- Cu2B2SSe3 (C2), Te substituting for S, 1 in 4: r2SCAN+D4 substitution energy 1.63 eV